Simulation summary

rMS-RPBEl run on Sr3Ga2As4 [C2/m] finished: density of states within about 0.4 eV of the Fermi level = 0.082 states/eV per atom
r²SCAN run on Au3Cu2 (110) surface [I4/mmm], 6.0 Å thick finished: density of states within about 0.2 eV of the Fermi level = 0.314 states/eV per atom
r2SCAN+D4+SOC run on La6NSe3S2 (010) surface [C2/m], 18.4 Å thick finished: density of states within about 0.2 eV of the Fermi level = 0.501 states/eV per atom
HSE06+D3(BJ) run on Hf4PtS10 [C2/m], two-dimensional (2D) nanosheet, 2 layers thick finished: electron affinity = 4.82 eV
PBEsol run on antifluorite magnesium germanide (110) surface, 13.5 Å thick finished: ionization potential = 3.88 eV
BEEF-vdW run on Ag2WSe4, two-dimensional (2D) nanosheet finished: ionization potential = 5.37 eV
HSE06 run on SrCaAg4Al4 [Imma] finished: formation energy = -0.22 eV/atom
HSE06 run on RaGaAs (11-20) surface [P3m1], 6.5 Å thick finished: theoretical smallest direct gap = 0.929 eV
PBEsol run on NbNiSi2 (100) surface [P4/nmm], 3.5 Å thick (remark: doubtful) finished: density of states within about 0.2 eV of the Fermi level = 0.614 states/eV per atom
HSE06 run on HfTaN2 [P-3m1], Sn_Hf, 1 in every 9 substituted finished: density of states within about 0.4 eV of the Fermi level = 0.264 states/eV per atom
HSE06 run on NaZr2AsTe2 [R-3m], neutral Te interstitial, 24-atom cell finished: density of states within about 0.4 eV of the Fermi level = 0.211 states/eV per atom
PBEsol run on Cs2AuSb [Cmcm], V_Sb[0], supercell size: 32 atoms, reference: pure elements finished: formation energy = 2.51 eV
PBEsol run on Cu7Si [Immm] finished: volume = 11.4 Å³/atom
r²SCAN run on Y3Zr3TaN8 [R-3m], neutral Ta interstitial, 60-atom cell finished: density of states within about 0.4 eV of the Fermi level = 0.202 states/eV per atom
PBEsol run on UGa3 [Pm-3m], Cd_Ga, 1 in every 24 substituted finished: density of states within about 0.4 eV of the Fermi level = 1.281 states/eV per atom, net spin moment of the cell = 0.000 μB
DD-PBE0 run on high-pressure Ama2 lithium borohydride, Cu_i[0], 48 atoms per supercell finished: theoretical gap between filled and empty levels = 2.451 eV, largest spin moment on one atom = 0.033 μB
LDA run on hexagonal uranium sesquinitride (10-11) surface, 8.3 Å thick finished: work function = 2.54 eV
PET-OMat-S (machine-learned potential) run on Ti6ZnBi [Pm-3], neutral Zn-on-Bi antisite, 32-atom cell, from the pure elements finished: formation energy = -0.20 eV
r2SCAN+SOC run on indium nitride, Rh_In, 1 in every 18 substituted finished: theoretical widest gap near the Fermi level = 0.219 eV, theoretical gap between filled and empty levels = 0.000 eV [measured: undoped InN (P63mc): band gap 0.67 eV]
HISS run on Y10Ga3As3 [P-62m], Hf substituting for Y (8-fold site), 10% Hf finished: density of states within about 0.4 eV of the Fermi level = 0.437 states/eV per atom
HSE06 run on NiPt7Sn8 [P-3m1] finished: theoretical band gap = 0.00 eV
rVV10 run on W2O3I4 [C2/m] finished: lowest optical phonon at the zone centre (negative if imaginary) = 43.47 cm⁻¹
optPBE-vdW run on YNbSi [I4/mmm] (remark: doubtful: it includes the strain energy of another functional's geometry) finished: formation energy = -0.61 eV/atom
r2SCAN+rVV10 run on AlB5N6 (100) surface [C2], 11.9 Å thick finished: electron affinity = 4.47 eV